## Ni12IrGe3 (space group P4/mmm)
DFT (r2SCAN) results
avg. Bader vol. (Ni): 10.5 Å^3
avg. Bader vol. (Ir): 15.9 Å^3
avg. Bader vol. (Ge): 12.5 Å^3